First-principles data

With DFT (LDA), we obtain for Ag (space group Fm-3m) a DOS within ~0.2 eV of E_F of 0.256 states/eV per atom and a mean Fermi speed of 14.35 10⁵ m/s.
With LAK, we obtain for NiIr3Si2 (space group Ibam) a DOS within ~0.4 eV of E_F of 0.582 states/eV per atom.